{"compound": "Co", "space_group": "P63/mmc", "system": "cleavage through a sheet of interstitial H in the (0001) plane, 4.78 H per nm² or 1 per 4 primitive cells of the plane, neutral cell, cut between atomic planes 1.98 Å apart", "method": "r2SCAN on rescaled PBEsol geometries", "remark": "not checked against measurements", "change in the rigid work of separation per H atom (from the pure crystal's) [eV]": -0.69, "peak traction (in rigid separation, estimated at PBEsol's peak opening) [GPa]": 32.4, "relative change in the peak traction (from the pure crystal's, estimated at PBEsol's peak opening) [%]": -6.7}
{"compound": "AlN", "space_group": "P63mc", "system": "cleavage through a sheet of interstitial H in the (10-10) plane, wurtzite structure, 1.62 H per nm² or 1 per 4 primitive cells of the plane, neutral cell, cut between atomic planes 1.79 Å apart, with Al and N outermost on both sides", "method": "PBEsol on rescaled r2SCAN geometries", "remark": "not checked against measurements", "change in the rigid work of separation per H atom (from the pure crystal's) [eV]": -0.98, "peak traction (in rigid separation, estimated at r2SCAN's peak opening) [GPa]": 40.8, "relative change in the peak traction (from the pure crystal's, estimated at r2SCAN's peak opening) [%]": -3.1}
{"compound": "Si (silicon)", "space_group": "Fd-3m, no. 227", "system": "decohesion at a (111) layer of interstitial hydrogen atoms, Γ_H = 7.8 nm⁻² (1 per primitive 2D cell), cell charge q = 0, cleaved between atomic planes spaced by 2.36 Å", "method": "r2SCAN+rVV10 on r2SCAN geometries", "remark": "not checked against measurements; the guests' form in the crystal is probably only metastable", "change in the rigid work of separation per H atom (from the pure crystal's) [eV]": -2.17, "peak traction (in rigid separation, estimated at r2SCAN's peak opening) [GPa]": 7.73, "relative change in the peak traction (from the pure crystal's, estimated at r2SCAN's peak opening) [%]": -66.0}
{"compound": "Ru", "space_group": "P63/mmc", "system": "cleavage through a sheet of interstitial H in the (0001) plane, 31.58 H per nm² or 2 per primitive cell of the plane, neutral cell, cut between atomic planes 2.13 Å apart", "method": "r2SCAN+rVV10 on r2SCAN geometries", "remark": "not checked against measurements", "change in the rigid work of separation per H atom (from the pure crystal's) [eV]": -0.43, "peak traction (in rigid separation, estimated at r2SCAN's peak opening) [GPa]": 32.5, "relative change in the peak traction (from the pure crystal's, estimated at r2SCAN's peak opening) [%]": -20.9}